Computed values

- L12 PdCu3 in Pm-3m, Lu substituting for Pd, 1 in 8: DFT-HSE06 density of electronic states g(E) within roughly 0.4 eV on either side of the Fermi level 0.245 states/eV per atom